First-principles data

* CrB-type YSi, (1 0 0) face, 8.6 Å thick film: PBE surface energy σ 1.61 J m-2
* trigonal MoWN2 [P3m1, no. 156], (11-20) face, 5.6 Å thick film: LDA surface energy σ 2.82 J m-2
* monoclinic Pd2GeSi [P21, no. 4], (0 0 1) face, 5.4 Å thick film: PET-MAD-S 1.6 (machine-learned potential) surface energy σ 0.82 J m-2
* anatase (TiO2), (1 1 0) face, 5.3 Å thick film: PBEsol surface energy σ 1.05 J m-2; vs experimental value: TiO2 (anatase, I41/amd): mean surface energy 0.7 J/m²
* PtGa [P213], (001) surface, 7.5 Å film: r2SCAN (remark: doubtful: it includes the strain energy of another functional's geometry) surface energy σ 1.12 J m-2
* MgBe3O4 [P3m1], (11-20) surface, 7.2 Å film: PBE surface energy σ 0.56 J m-2
* rhombohedral Ni2LaSi [R-3m, no. 166], (11-20) face, 8.0 Å thick film: rVV10 (remark: doubtful: it includes the strain energy of another functional's geometry) surface energy σ 1.50 J m-2
* tetragonal WHfTe8 [P422, no. 89], (1 0 0) face, 13.2 Å thick film: RPBE surface energy σ 0.09 J m-2
* wurtzite AlSb, (10-10) face, 7.5 Å thick film: PET-OMat-S (machine-learned potential) surface energy σ 0.48 J m-2
* IrCoGeSi [P21], (001) surface, 14.1 Å film: optB86b-vdW (remark: doubtful: it includes the strain energy of another functional's geometry) surface energy σ 1.71 J m-2
* wurtzite InSb, (11-20) face, 4.6 Å thick film: PBE surface energy σ 0.27 J m-2
* cubic Mo2TaNb [Fm-3m, no. 225], (1 1 0) face, 6.8 Å thick film: LDA (remark: doubtful: it includes the strain energy of another functional's geometry) surface energy σ 3.14 J m-2
* GaCr2C MAX phase [P63/mmc, no. 194], (11-20) face, 7.1 Å thick film: PET-MAD-S 1.6 (machine-learned potential) surface energy σ 2.60 J m-2
* antifluorite Rb2Se [Fm-3m, no. 225], (1 1 0) face, 23.0 Å thick film: r2SCAN surface energy σ 0.24 J m-2
* Ni [Fm-3m], (001) surface, 7.0 Å film: vdW-DF-cx (remark: doubtful: it includes the strain energy of another functional's geometry) surface energy σ 2.73 J m-2; vs experimental value: Ni (Fm-3m): mean surface energy 1.86 J/m² (in ultra high vacuum or helium)
* GaAl3N4 [Cm], (010) surface, 4.7 Å film: CHGNet 0.3.0 (machine-learned potential) surface energy σ 1.55 J m-2
* hexagonal MoP [P63/mmc, no. 194], (11-20) face, 4.8 Å thick film: PBEsol surface energy σ 2.41 J m-2
* Na3Ag2Cl5 [Immm], (010) surface, 5.5 Å film: PBEsol surface energy σ 0.16 J m-2
* Pt2AgZn [P4/mmm], (110) surface, 8.1 Å film: PET-MAD-S 1.6 (machine-learned potential) surface energy σ 1.57 J m-2
* ZrB12 [Fm-3m], (001) surface, 7.4 Å film: PBE (remark: doubtful: it includes the strain energy of another functional's geometry) surface energy σ 3.82 J m-2
* orthorhombic Al2InN3 [Cmc21, no. 36], (1 1 0) face, 9.8 Å thick film: PW91 (remark: doubtful: it includes the strain energy of another functional's geometry) surface energy σ 1.94 J m-2
* tetragonal Ag3Li [I4/mmm, no. 139], (1 0 0) face, 4.0 Å thick film: PBEsol surface energy σ 0.99 J m-2
* monoclinic Sn4Ni3 [C2/m, no. 12], (1 1 0) face, 11.6 Å thick film: SevenNet-l3i5 (machine-learned potential) surface energy σ 0.83 J m-2
* CuTiO2 [R-3m], (11-20) surface, 4.4 Å film: SevenNet-l3i5 (machine-learned potential) surface energy σ 1.03 J m-2
* rhombohedral In2PAs [R3m, no. 160], (11-20) face, 10.6 Å thick film: PBE+D3(BJ) (remark: doubtful: it includes the strain energy of another functional's geometry) surface energy σ 0.74 J m-2
* monoclinic VTaO5 [P21/m, no. 11], (0 1 0) face, 7.5 Å thick film: r2SCAN+rVV10 surface energy σ 0.78 J m-2
* tetragonal ZrO2 [P42/nmc, no. 137], (1 0 0) face, 9.0 Å thick film: SevenNet-l3i5 (machine-learned potential) surface energy σ 1.27 J m-2; vs experimental value: ZrO2 (tetragonal, P42/nmc): mean surface energy 0.9 J/m² (nanostructure, surface enthalpy, nanocrystalline samples, area from XRD crystallite size, oxide melt solution calorimetry)
* ScHf3 [P63/mmc], (0001) surface, 7.6 Å film: revPBE (remark: doubtful: it includes the strain energy of another functional's geometry) surface energy σ 1.65 J m-2
* tetragonal FeNi [P4/mmm, no. 123], (1 1 0) face, 3.4 Å thick film: PBEsol surface energy σ 2.63 J m-2
* rock-salt TiN [Fm-3m, no. 225], (1 1 0) face, 7.4 Å thick film: MEAM (force field) surface energy σ 2.62 J m-2
* Ru2Ir [Immm], (100) surface, 5.4 Å film: r2SCAN surface energy σ 3.11 J m-2
* hcp Zn, (10-10) face, 9.1 Å thick film: PBE surface energy σ 0.65 J m-2; vs experimental value: Zn (P63/mmc): mean surface energy 0.83 J/m² (solid-vapor, at the melting point)